First-principles data

a collision-limit estimate on ωB97M(2)//PBE0-D3(BJ) predicts that the gas-phase reaction Ni(CO)3(PF3) → Ni(CO)2(PF3) + CO (remark: not checked against measurements) has a log10 of the upper-bound first-order rate constant (s⁻¹) in the high-pressure limit at 200 °C of -0.2.
HSE06 on r²SCAN+rVV10 geometries predicts that HfO2:Sc (Pca2₁, 6.25% cation-site substitution, 1.56% of O sites vacant for charge balance) ((111) film at -3% biaxial strain, one quasi-random Hf30Sc2O63 cell, lowest unconstrained path found for polarization reversal in 32 formula units) has a calculated energy gap (at the transition state) of 5.50 eV.
HSE06 gives B on C's site next to Cl on C's site in 4H-SiC (P63mc) (in its lowest form at each charge) (remark: not checked against measurements) a formation energy relative to the unstrained crystal at -1.5% hydrostatic volume strain, charge +2, Fermi energy at the valence band edge of 327 meV, a formation energy relative to the unstrained crystal at +1.5% hydrostatic volume strain, charge +2, Fermi energy at the valence band edge of -324 meV, a change in defect formation energy at -2% biaxial strain in the (001) plane for charge state +2, with the Fermi level at the VBM of 981 meV, a change in defect formation energy at +2% biaxial strain in the (001) plane for charge state +2, with the Fermi level at the VBM of -638 meV, a strain-induced shift in formation energy for the lowest-energy defect orientation, uniaxial stress along [100], -1% strain, q = +2, EF = E_VBM of 293 meV and a strain-induced shift in formation energy for the lowest-energy defect orientation, uniaxial stress along [100], +1% strain, q = +2, EF = E_VBM of -94 meV.
r²SCAN gives an O atom (bonded to 2 In and 1 Ga; 3.53 Å from the defect) at two interstitial H from a split H2 (charge 0; as one H on metal and a hydroxyl; the metals nearest to either H are In at 1.9 Å, Zn at 2.4 Å, Zn at 2.4 Å, Zn at 2.5 Å and Zn at 2.5 Å) in amorphous In-Ga-Zn oxide (In:Ga:Zn = 2:1:2) (remark: such values missed their lab check; a learned potential made the glass) a ¹⁷O quadrupolar coupling constant C_Q of 5.89 MHz and an asymmetry parameter η of the electric field gradient tensor of 0.03.
HSE06 gives an O vacancy near the interface of HfO2/SiO2 on Si(001) (model 2) (1.1 Å into the amorphous HfO2 from interface 3, the second interface of SiO2 with HfO2, at a site bonded to 2 Hf + 1 Si, Fermi level at the VBM of Si, against O2 molecules) (remark: one site in one model; includes a wider rearrangement of the stack; not converged with the cell's size; a lower structure may be missing; not checked against measurements) a formation energy of the +2 charge state of 4.12 eV.
PBEsol gives the band of the bend of OH bonded to Si (mixed with the Si-O stretch of OH bonded to Si; O-C stretch of CH3 bonded to O; 2 modes per cell) at the reacting site after the step O-H* + Si(nPr)(OMe)3 → O-Si(nPr)(OMe)2* + MeOH on amorphous SiO2 surface carrying 4.1 × 10¹⁴ OH/cm² (1.5 nm² cell) (remark: not checked against measurements; one small patch, and a learned potential made the glass; another conformer than in r2SCAN+rVV10; the product may have lower forms) an infrared intensity per cell for polarization perpendicular to the surface of 37 km/mol.
r²SCAN+rVV10 predicts that an antipolar o-ZrO2 (211) film (Pbca, freestanding, 5 cation layers thick) (indexed on a 10.1 × 5.3 × 5.1 Å cell, with 4 × (O replaced by 2 F) on each face per 91 Å² cell) (remark: not checked against measurements) has an average cation–F bond length for surface F coordinated to 1 cation of 1.91 Å, a mean Bader charge on surface fluorine atoms coordinated to 1 cation of -0.69 e, an average bond length of 2-fold coordinated surface F of 2.16 Å, a mean net Bader charge of surface F coordinated to 2 metal atoms of -0.76 e, an average bond length of 3-fold coordinated surface F of 2.31 Å and a mean net Bader charge of surface F coordinated to 3 metal atoms of -0.80 e.
ωB97M(2) with measured sublimation enthalpies predicts that the reaction Co(CH2CHCH2)(CO)3(g) + 1/2 H2(g) → Co(s) + CH3CHCH2(g) + 3 CO(g) (remark: the same calculation in ωB97M-V missed its lab check) has a reaction enthalpy at 298 K of 3.32 eV.
r²SCAN predicts that an O interstitial near where SiO2 meets the (1-100) face of GaN (0.5 Å into the amorphous SiO2 from interface 1, bonded to 2 Si at charge 0, bonded to 2 Si at charge -2) (remark: one site in one model; the defect moves or rebonds away from this site; not converged with the cell's size; the same calculation in HSE06 missed its lab check) has an ε(0/-2) − E_VBM, GaN of 2.23 eV.
LAK with a full core hole on r²SCAN geometries gives an O atom (neighbours Ga at 1.85 Å (which has 4 O), Ga at 1.86 Å (4 O), Zn at 2.03 Å (4 O); 3.43 Å from the defect) at an O vacancy (charge 0; the missing O was bonded to 1 In, 1 Ga and 1 Zn; nearest metals In at 1.3 Å, Ga at 1.7 Å, Zn at 3.2 Å, In at 3.4 Å and Zn at 3.5 Å) in amorphous multicomponent oxide with In, Ga and Zn cations in a mole ratio of 1:2:1 (1 eV broadening, energy scale calibrated to ZnO's measured peak) (remark: not checked against measurements; a learned potential made the glass; includes a lasting rearrangement of the glass) an O K-edge XAS peak cross-section (1st of 2 peaks) of 1.28 Mb and a σ_abs at O K-edge peak 2 of 2 of 0.86 Mb.
ωB97X-V gives the reactant complex of the gas-phase reaction Mo(N(CH3)2)4 + cyclo[OSiH2OSiH2] → Mo(OSiH2OSiH2N(CH3)2)(N(CH3)2)3 (singlet; second reactant: a molecular model of a siloxane ring of two Si; surface modeled: silica) a length of the additional Mo-Si bond between the two reactants of 2.82 Å, a Mayer bond order of the additional Mo–Si bond between the two reactants of 0.26, a length of the additional Mo-H bond between the two reactants of 1.91 Å, a Mayer bond order of the additional Mo–H bond between the two reactants of 0.30 and a net charge of the first reactant fragment from Hirshfeld population analysis of 0.30 e.
r²SCAN+rVV10 predicts that a neutral Zn atom on Ga's site in clean GaAs(001)-c(4×4)β, strained by −3.0% in its plane (1.20 nm² cell) (remark: this method missed its lab check) has a segregation energy E(atomic layer 3) − E(atomic layer 9) of 0.02 eV, a layer-9-to-layer-5 segregation energy, counting atomic layers (negative means favourable) of 0.00 eV and an energy change on moving the solute from the ninth to the seventh atomic layer (negative if favourable) of -0.01 eV.
PBEsol ΔSCF on r²SCAN geometries gives Ta at the Hf position complexed with C at the O position in HZO (HfZrO4) (Pc, no. 7) (polar orthorhombic phase, Hf and Zr in alternate (001) planes, charge -1, on the O site with 2 Hf at 2.12 to 2.24 Å and 2 Zr at 2.15 to 2.26 Å, atom: C with 1 Ta at 1.94 Å, 2 Zr at 2.15 to 2.22 Å and 1 Hf at 2.22 Å, part of the defect) (remark: such values missed their lab check) a C 1s core-level shift with respect to C_O in the -2 charge state of 0.61 eV.
RPBE//rev-vdW-DF2 gives the decomposition of surface-bound IrCl(CO)3 to surface-bound Ir(CO)3 and Cl on Si-terminated IrSi(011) (b < a < c) bearing an I precoverage of 7.6 per nm² (1.57 nm² cell) (remark: the saddle has no imaginary mode on a rigid slab; the layer rearranges into a higher form than its reference, and a lower one may exist) a saddle-point energy with respect to the gaseous reactant of 3.91 eV.
HSE06 gives Si on Ga's site next to interstitial N in wurtzite GaN (P63mc) (in its lowest form at each charge) (remark: the pair may not be bound; not checked against measurements) a charge-state +2 relaxation volume, Fermi level pinned to the valence band edge of 9.1 Å³, a relaxation volume for q = +2, EF at the CBM of 21.3 Å³, a biaxial strain coefficient of the formation energy ((001) plane, tensile strain positive) in charge state +2, Fermi energy at the valence-band maximum of -176 meV/%, a strain derivative of the defect formation energy for uniaxial stress along [100] (tensile strain positive), charge state +2, EF at the VBM, minimum over defect orientations of -75 meV/% and a max. dE_f/dε over orientations (uniaxial stress ∥ [100], tensile ε > 0, q = +2, EF = E_VBM) of -29 meV/%.
r²SCAN+rVV10 predicts that one He atom in vitreous Sc2O3 (at one cell's bottleneck, in a ring of 3 Sc and 3 O atoms, centred 1.82 Å from the nearest atom of the undisturbed glass, closest contact He to Sc 1.92 Å, at the transition state) (remark: a learned potential made the glass) has a Bader topological charge of He of -0.04 e, a maximum displacement d_max of any glass atom of 0.19 Å and a strain energy stored in the glass of 0.27 eV.
harmonic transition-state theory on r²SCAN+rVV10//rev-vdW-DF2 predicts that the reaction Al(CH3CH(CH2)CH3)(Cp)* → Al(Cp)* + CH3CH(CH2)CH3* on Al/Rh-terminated RhAl(110) (remark: the same calculation in rev-vdW-DF2 missed its lab check on barriers; an adsorbate's ring lies on the surface, and has nearly left its metal) has a log10 of the rate constant of the forward reaction in s⁻¹ at 200 °C of 1.6, a log10 of the rate constant of the forward reaction in s⁻¹ at 300 °C of 3.8 and a log10 of the rate constant of the forward reaction in s⁻¹ at 400 °C of 5.3.
r²SCAN gives the V_W–S complex in tungsten mononitride (WN) (Pm-3m, no. 221) (S next to 3 W and 3 N, host N displaced off the lattice sites, including the vacancy's formation, S taken from S2 gas, removed W referred to the pure element) (remark: not checked against measurements) a dissolution energy neglecting zero-point vibrations of 2.72 eV and a dissolution energy including zero-point vibrational energy of 2.77 eV.
HSE06 predicts that polar orthorhombic Hf0.5Zr0.5O2 (space group Pca2_1) with 3.12% of the cations replaced by Al and 1.56% of the anions replaced by H (stress-free, one quasi-random Zr16Hf15AlO63H cell) (remark: not checked against measurements) has a calculated energy gap (counting any defect levels) of 5.64 eV.
rev-vdW-DF2 gives the cleavage of SiH2Cl2* into SiH2Cl* and Cl* on the (111) face of Ni/Si-terminated NiSi predosed with 1.9 Me-amd per square nanometre (1.54 nm² cell, Me-amd: N,N'-dimethylacetamidinate) (remark: the search may have missed a lower arrangement of the layer; getting through the layer probably has a higher barrier; an earlier saddle may be higher) a Si-Cl separation at the saddle point for the dissociating bond of 3.40 Å, a magnitude of the TS imaginary frequency with the slab atoms held fixed of 74 cm⁻¹, a q_ads(TS), net Bader charge of -0.92 e and a zero-point energy contribution to the forward activation barrier of -0.02 eV.
DD-r²SCAN predicts that a Ga-site vacancy in zinc-blende gallium antimonide (net spin 2 μB at charge -1 and 1 μB at charge -2) (remark: the spin is unsure; depends on the cell's size; such values missed their lab check) has a 0 K emission peak width (FWHM) for capture of a CBM electron by the -1 charge state of 0.07 eV and a PL FWHM (0 K, hole capture, initial charge -2) of 0.05 eV.
LAK on r²SCAN geometries predicts that an O atom (bonded to 3 In and 1 Zn; 3.98 Å from the defect) at interstitial H (charge -1; as H on metal; nearest metals In at 1.9 Å, In at 2.0 Å, Zn at 2.9 Å, In at 3.1 Å and In at 3.1 Å) in amorphous oxide of In and Zn in the atomic ratio 2:1 (remark: such values missed their lab check; a learned potential made the glass; usually not the lowest form at this charge) has a ¹⁷O quadrupolar coupling constant C_Q of -2.28 MHz.
r²SCAN gives interstitial H complexed with Na at the Sn position in α-stannous oxide (P4/nmm, no. 129) (charge 0) (remark: such values missed their lab check) an O 1s EB(defective) − EB(pristine) in the initial-state picture for an atom 4.6 Å from the defect centre of -0.16 eV.
DD-r²SCAN gives Au on Si's site in zinc-blende SiGe (F-43m) (an ordered alloy, net spin 1 μB at charge 0 and 0 μB at charge -1) (remark: the spin is unsure; such values missed their lab check) a vertical emission energy for radiative electron capture at charge state 0 of 0.52 eV, a vertical photoionization energy for electron emission from charge state -1 of 0.71 eV, a vertical emission energy for radiative hole capture at charge state -1 of 0.38 eV and a vertical absorption energy for exciting a valence band electron to the defect at charge 0 of 0.58 eV.
PBEsol on HSE06 geometries predicts that Al at the Si position complexed with Al at the Si position in sinoite (disilicon dinitride oxide) (charge -1, spin 1/2, about C1 symmetry, nucleus: Si with 1 O at 1.62 Å and 3 N at 1.71 to 1.73 Å, 1.73 Å from the atom with the most spin) has an integrated spin magnetization in the atom's Voronoi volume of 0.005 electrons.
LAK ΔSCF on r²SCAN geometries gives the O atom (of those within 4 Å) whose 1s level changes most at an O vacancy (charge 0) in amorphous oxide of In and Zn in the atomic ratio 1:2 (remark: not checked against measurements; a learned potential made the glass; some sites may ionize in a larger cell; some sites aren't minima in HSE06; some sites include a lasting rearrangement of the glass) a mean O 1s core-level binding-energy shift over 26 sites (relative to the O mean in the defect-free film) of -0.07 eV, a lowest of 26 site-resolved oxygen 1s binding-energy shifts, with the oxygen mean in the defect-free film taken as zero of -0.68 eV, an O 1s chemical shift with respect to the average O 1s binding energy in the defect-free film, highest of 26 sites of 0.60 eV, a 1σ spread of the O 1s core-level binding-energy shift over 26 sites of 0.29 eV, an O 1s core-level shift (CLS) from the mean O 1s binding energy of the defect-free film, averaged over the 8 sites with 2 In and 2 Zn nearest neighbours of 0.00 eV and an O 1s core-level shift (CLS) from the mean O 1s binding energy of the defect-free film, averaged over the 3 sites with 1 In and 2 Zn nearest neighbours of -0.22 eV.
r²SCAN gives Mg at the Ta position in tantalum mononitride (TaN) (P-62m, no. 189) (the lowest of the inequivalent sites, rich limits set by the pure elements or spontaneous vacancies, ignoring other compounds) (remark: not checked against measurements; may not be converged with the cell's size) a dissolution energy of Mg from bulk Mg (Ta-rich) of 0.47 eV and a dissolution energy of Mg from bulk Mg (N-rich) of -2.23 eV.
optB88-vdW//rev-vdW-DF2 predicts that Ir(CH2CHCH2)(CO)* → Ir(CO)* + CH2CHCH2* on Ir(100) (remark: the same calculation in rev-vdW-DF2 missed its lab check) has an activation energy from the adsorbed reactant of 0.31 eV.
HSE06 (partly with r²SCAN force constants) + T-matrix and Boltzmann transport predicts that interstitial Ni in β-gallium(III) oxide (charge +2, 2 unpaired electrons, no free-carrier scattering, 1e20 defects/cm³) (remark: the same calculation in r2SCAN missed its lab check on dopants that give free carriers; the defect's scattering is probably a little low; leaves out scattering by the defect's spin or reorientation; the longest shear waves are probably too slow) has an avg. phonon-defect relaxation rate 1/τ_def (f = 1 THz) of 1.2 ns⁻¹.
ωB97M-V//ωB97X-D3(BJ) gives an intermediate of the gas-phase insertion MoBr4 + SiF2 → Mo(SiBrF2)Br3 (triplet, with both the old and the new bonds) (remark: not checked against measurements) a H(298 K) − ΣH(free reactants, 298 K) of -58.9 kJ mol⁻¹.
ωB97M-V//r²SCAN+rVV10 predicts that the reaction LaCl3* + PMe3(g) → LaCl3(PMe3)* at a top La atom (originally bonded to 6 O) on hexagonal La2O3(0001) with no adsorbed species (1.20 nm² cell) (remark: not checked against measurements; a state may be metastable) has a ligand-uptake reaction energy of -0.46 eV.
dielectric-dependent range-separated hybrid r²SCAN gives one Ti adatom on unsupported puckered single-layer SnSe (remark: the same atoms are lower as another defect; an unsure charge correction; such values missed their lab check) an E(2+/+) - E_VBM of 0.88 eV, an E_CBM - E(2+/+) of 1.31 eV, a (+2/+1) charge transition level relative to the vacuum level of -4.20 eV, an E(-/2-) - E_VBM of 1.85 eV, an E_CBM - E(-/2-) of 0.34 eV and a (-1/-2) charge transition level relative to the vacuum level of -3.23 eV.